DFT results

We ran transition-state theory on ωB97M-V//r2SCAN+rVV10 on (cyclopentadienyl)indium adsorbed on a full inhibitor layer of (dimethylamino)trimethylsilane (bound by SiMe3(NMe2) + H* → SiC3H9* + C2H7N; 2.8 per nm²), less one molecule per cell, on amorphous SiO2 with 4.1 OH/nm² (1.45 nm² periodic slab, gas held at 10 Pa) (remark: not checked against measurements; one patch of a glass that a learned potential made; the slab has a lower form; with estimated vibrations) and found that its common logarithm of the fraction of sites occupied by the intact molecule at equilibrium at 250 °C, disregarding reactions is -6.5.